r²SCAN+rVV10 run on Si(100)-(2×1) with coadsorbed NH2 and H (one pair per dimer, all NH2 along one edge of the dimer row), band of the antisymmetric N-H stretch of weakly hydrogen-bonded NH2 bonded to Si (one mode per cell) at the reacting site after the step N-H* + MoO2Cl2 → N-MoO2Cl* + HCl, 1.2 nm² cell (remark: not checked against measurements; the product may have lower forms) finished: IR intensity per cell with the field normal to the surface = 1.0 km/mol
DFT-r2SCAN run on amorphous Ga-Zn oxide (Ga:Zn = 1:5), Zn atom (bonded to 4 O; 2.58 Å from the defect) at an O vacancy holding two H (charge +2; as one H on metal and a hydroxyl; the missing O was bonded to 2 Ga and 1 Zn; nearest metals Ga at 1.7 Å, Zn at 2.0 Å, Ga at 2.9 Å, Zn at 3.0 Å and Ga at 3.3 Å) (remark: such values missed their lab check; a learned potential made the glass) finished: ⁶⁷Zn quadrupole coupling constant (C_Q) = 16.8 MHz, asymmetry η_Q of the quadrupole coupling tensor = 0.71